Calculated properties

We ran r²SCAN+rVV10//rev-vdW-DF2 on HCOO adsorbed on ethylbenzene-precovered Ru(10-15) (1.8 PhEt/nm²) (1.69 nm² cell, PhEt: ethylbenzene) (remark: the same calculation in rev-vdW-DF2 missed its lab check on clean surfaces; the clean surface's cell may differ in width) and found that its adsorption energy relative to that on the clean surface (positive = destabilized) is -0.20 eV.
When NH3 on Rh(211) in the presence of preadsorbed Cp (1.7 × 10¹⁴ cm⁻²) (1.78 nm² cell) is calculated with r²SCAN+rVV10//rev-vdW-DF2 (remark: the same calculation in rev-vdW-DF2 missed its lab check on clean surfaces; the search may have missed a lower arrangement of the layer; the slab's lower magnetic state isn't used; the clean surface's cell may differ in width), the adsorption energy relative to that on the clean surface (positive = destabilized) is 0.20 eV.
We ran rev-vdW-DF2 on H2 adsorbed on the Mo(321) surface precovered with 6.3 × 10^14 I atoms/cm² (1.11 nm² cell) (remark: this method missed its lab check on clean surfaces; an adsorbed state may be short-lived; it may split as it lands; it binds differently on the clean surface) and found that its adsorption energy relative to that on the clean surface (positive = destabilized) is 0.39 eV.